Calculated properties

r2SCAN gives a pair made of a native O interstitial and Al on the Zn site in IGZO (P2/m) (row-ordered Ga/Zn, charge state -1, at the O site coordinated by 2 Ga (1.89–1.90 Å) and 2 Zn (1.99–2.34 Å)) an O Bader charge (mean of 2 atoms, 2.7 Å from defect centre) of -1.42 e, an atoms-in-molecules (AIM) charge of one oxygen atom 3.1 Å from the defect's center of -1.31 e, an atoms-in-molecules (AIM) charge of one zinc atom 3.2 Å from the defect's center of 1.37 e, an atoms-in-molecules (AIM) charge of one zinc atom 3.3 Å from the defect's center of 1.37 e, an atoms-in-molecules (AIM) charge of one oxygen atom 3.3 Å from the defect's center of -1.31 e and an O Bader charge (mean of 2 atoms, 3.7 Å from defect centre) of -1.31 e.
r2SCAN gives P on the O site in zinc oxide (charge -1, atom: O with 4 Zn at 1.95 to 2.00 Å, 3.4 Å from the defect) a QTAIM atomic charge of O in the ground state of -1.28 e and an O Bader charge variation ΔQ with respect to the perfect lattice of -0.01 e.
r2SCAN on r2SCAN+rVV10 geometries gives a surface O atom (bonded to H and Si, and to B of the adsorbate; donating an H bond to O; level with the adsorbate-free surface's top heavy atom) beside intact adsorbed BF3 on OH-terminated α-cristobalite SiO2(101) bearing 4.9 single Si–OH groups per square nanometer (coverage 0.61 × 10¹⁴ cm⁻²) an atoms-in-molecules (AIM) charge on O in the ground state of -1.51 e and a final-state partial charge on O from Bader analysis, including the charge of the core hole of -1.05 e.
r2SCAN on r2SCAN+rVV10 geometries predicts that a surface O atom (bonded to 3 Mg, and to O of the adsorbate; 2.7 Å below the adsorbate-free surface's top heavy atom) beside adsorbed atomic O on fluorinated MgO(111), with 13.1 bridging F per nm² (coverage 1.09 × 10¹⁴ cm⁻²) (remark: a bond of the surface opens) has an atoms-in-molecules (AIM) charge on O in the ground state of -0.84 e and a final-state partial charge on O from Bader analysis, including the charge of the core hole of -0.45 e.
r2SCAN on r2SCAN+rVV10 geometries predicts that a surface O atom (bonded to 3 Ti; 1.9 Å below the surface's top heavy atom; one of 12 alike) of fluorinated rutile TiO2(110), with 5.2 terminal F and 5.2 bridging F per nm² (remark: one of several forms of this termination; the surface is metastable, as it has a lower form) has an atoms-in-molecules (AIM) charge on O in the ground state of -1.16 e, a final-state partial charge on O from Bader analysis, including the charge of the core hole of -0.75 e and a spread of the O 1s initial-state shifts across like atoms (highest minus lowest) of 0.06 eV.
r2SCAN on r2SCAN+rVV10 geometries gives an O atom (in C4H10AlO; bonded to C and Al) of reacted AlMe2(OiPr) (split into C4H10AlFO (with F from the slab, on F) and CH3 (on Si)) on β-Si3N4(0001) with 6.0 F and 6.0 NH per nm² (coverage 0.67 × 10¹⁴ cm⁻²) (remark: other products may be lower) an atoms-in-molecules (AIM) charge on O in the ground state of -1.39 e, a final-state partial charge on O from Bader analysis, including the charge of the core hole of -0.78 e and a change in adsorbate Bader electron population from the ground state to the core-hole state (overestimates electron transfer) of 0.09.
r2SCAN on r2SCAN+rVV10 geometries gives a surface O atom (bonded to 2 H and Hf; accepting an H bond from O, donating an H bond to Se; 0.2 Å above the adsorbate-free surface's top heavy atom) beside reacted H2Se (split into HSe (on Hf) and H (on O)) on OH-terminated m-HfO2(-111) (terminal OH: 2.3 nm⁻², bridging OH: 2.3 nm⁻²) (coverage 0.76 × 10¹⁴ cm⁻²) (remark: other products may be lower) an atoms-in-molecules (AIM) charge on O in the ground state of -1.31 e and a final-state partial charge on O from Bader analysis, including the charge of the core hole of -0.82 e.
r2SCAN gives a vacancy of O in α-SnO (P4/nmm) (charge +2, atom: O with 4 Sn at 2.16 to 2.42 Å, 2.5 Å from the defect) a QTAIM atomic charge of O in the ground state of -1.32 e and an O Bader charge variation ΔQ with respect to the perfect lattice of 0.00 e.
r2SCAN on r2SCAN+rVV10 geometries predicts that an O atom (in C9H9O3Ru; bonded to C; one of 3 alike) of the adsorbed product of the step Ru(dmbd)(CO)3 → C9H9O3Ru* + H* (Ru(dmbd)(CO)3 dissociates at a C-H bond of one of the diene's methyls; dmbd = 2,3-dimethylbutadiene) on bare Ru(0001) (coverage 0.99 per nm²) (remark: the product may have lower forms; a charge-transfer final state, so the main line may lie higher) has a final-state partial charge on O from Bader analysis, including the charge of the core hole of -0.73 e and a change in adsorbate Bader electron population from the ground state to the core-hole state (overestimates electron transfer) of 0.85.
r2SCAN on r2SCAN+rVV10 geometries gives an O atom (in CO; bonded to C) of reacted CoCp(CO)2 (split into C6H5CoO (on Ir) and CO (on Ir)) on Ir(111) slab with a p(2×2) array of O adatoms in threefold fcc positions (¼ monolayer) (coverage 0.98 × 10¹⁴ cm⁻²) (remark: other products may be lower) an atoms-in-molecules (AIM) charge on O in the ground state of -1.14 e, a final-state partial charge on O from Bader analysis, including the charge of the core hole of -0.71 e and a change in adsorbate Bader electron population from the ground state to the core-hole state (overestimates electron transfer) of 0.95.
r2SCAN on r2SCAN+rVV10 geometries gives a surface O atom (bonded to 3 Al, and to Al of the adsorbate; 0.1 Å below the adsorbate-free surface's top heavy atom; one of 3 alike) beside intact adsorbed AlCl3 on bare α-Al2O3(0001) (coverage 0.73 per nm²) an atoms-in-molecules (AIM) charge on O in the ground state of -1.68 e and a final-state partial charge on O from Bader analysis, including the charge of the core hole of -0.97 e.
r2SCAN gives P on Si's site in Si2N2O (Cmc21) (charge +1, atom: O with 1 P at 1.56 Å and 1 Si at 1.69 Å, 1.6 Å from the defect) a QTAIM atomic charge of O in the ground state of -1.60 e and an O Bader charge variation ΔQ with respect to the perfect lattice of 0.04 e.